formula; space group; system; theory; remark; result
B2 CdY; Pm3̄m, cubic; structure optimized with r2SCAN; r2SCAN + Boltzmann transport with a constant mean free path; this method missed its lab check; ordinary RH at 295 K (low-field limit, negative if electron-like) 1.58 ×10⁻¹⁰ m³/C
D022 Ga₃Nb; -; structure optimized with r2SCAN; r2SCAN + Boltzmann transport with a constant mean free path; "this method missed its lab check; the bands' parts of the mean Hall coefficient nearly cancel, so unequal scattering could change even its sign"; "low-field ordinary Hall constant at 295 K for a field applied along the a direction (positive if hole-like) -13.7 ×10⁻¹⁰ m³/C; ordinary part of the weak-field Hall coefficient at 295 K for H//c (RH < 0 if electron-like) 39.9 ×10⁻¹⁰ m³/C; ordinary RH at 295 K (low-field limit, directional average, negative if electron-like) 4.14 ×10⁻¹⁰ m³/C"
Cu₄Sn₄Y₃; Immm, orthorhombic; r2SCAN-relaxed structure, a < b < c; PBEsol + Boltzmann transport with a constant mean free path; "the same calculation in r2SCAN missed its lab check; so anisotropic that a polycrystal's value can lie far from the mean"; "low-field ordinary Hall constant at 295 K for a field applied along the a direction (positive if hole-like) 6.69 ×10⁻¹⁰ m³/C; ordinary RH at 295 K (H ∥ b, low-field limit, negative if electron-like) 7.34 ×10⁻¹⁰ m³/C; ordinary part of the weak-field Hall coefficient at 295 K for H//c (RH < 0 if electron-like) 14.0 ×10⁻¹⁰ m³/C; ordinary RH at 295 K (low-field limit, directional average, negative if electron-like) 9.33 ×10⁻¹⁰ m³/C"
InNi₂Zr₂; P4/mbm, tetragonal; structure optimized with r2SCAN; r2SCAN + spin-orbit coupling + Boltzmann transport with a constant relaxation time; "the same calculation in r2SCAN missed its lab check on Hall coefficients for a constant mean free path; so anisotropic that a polycrystal's value can lie far from the mean"; "low-field ordinary Hall constant at 295 K for a field applied along the a direction (positive if hole-like) 3.36 ×10⁻¹⁰ m³/C; ordinary part of the weak-field Hall coefficient at 295 K for H//c (RH < 0 if electron-like) 10.0 ×10⁻¹⁰ m³/C; ordinary RH at 295 K (low-field limit, directional average, negative if electron-like) 5.57 ×10⁻¹⁰ m³/C"